K2NiF4-type SnSr2O4 [I4/mmm] | PBEsol | theoretical density: 5.750 g/cm3 | average nearest-neighbor distance ⟨dNN⟩: 2.137 angstrom | a-axis length: 4.065 angstrom | c: 12.51 angstrom | mean bond length between the Sn site and its 6 nearest neighbours: 2.043 angstrom; vs measured: a = 4.037, c = 12.53 Å (K2MgF4 type)
V2MgO6 [C2/m], +0.8% uniaxial deformation along [100] | PBEsol | distance from Mg to its farthest first-shell neighbor: 2.184 angstrom | avg. transverse strain εT: -0.053 %
ZrTiSn2S8 [C2/m] | r2SCAN | mean atomic volume: 22.9 Å³ per atom
Zn3CdS2Se2 [Cmm2], +0.8% equibiaxial strain in (100) | SevenNet-0+D3(BJ) (machine-learned potential) | mean atomic volume: 22.6 Å³ per atom
L10 PdPt, -1.5% equibiaxial strain in (001) | rVV10 | electronic DOS in a window of about ±0.2 eV centered on the Fermi energy: 1.987 states/eV per atom | total energy per atom referenced to zero strain: 4.497 meV atom⁻¹ | mean in-plane stress σ∥ (positive = tensile): -2.986 GPa
AgCuSn [I4/mmm] | PBE | electronic DOS in a window of about ±0.2 eV centered on the Fermi energy: 0.338 states/eV per atom
TiYAl2O6 [P-3m1] | LDA | DOS spin polarization near EF: 99.88 % | maximum site-projected spin moment: 0.708 μB
Sn2PbBaO6 [P4/mmm] | WC | conduction-band effective mass: 0.18 mₑ
MgPbS2 [R3m], at 3 GPa | rev-vdW-DF2 | calculated smallest direct gap: 1.597 eV
VPtGeSi [Pm] | PBEsol | mean atomic volume: 14.9 Å³ per atom
alpha-MnTe | PBE | a-axis length: 4.099 angstrom | c: 6.446 angstrom | theoretical density: 6.462 g/cm3 | average nearest-neighbor distance ⟨dNN⟩: 2.863 angstrom; vs measured: a = 4.12, c = 6.7 Å (NiAs type, composition may deviate from nominal), density = 6 g/cm³ (hexagonal, 298 K)
Pb3HgSe4 [R-3m] | PET-MAD-S 1.6 (machine-learned potential) | mean atomic volume: 28.1 Å³ per atom